DFT results

Cd(OH)(H2O)2-SeH(aq) (pre-attack state, target bond denoted by the dash) was studied in B3LYP-D4/C-PCM, where its r(Cd–Se_leaving) equals 2.551 Å.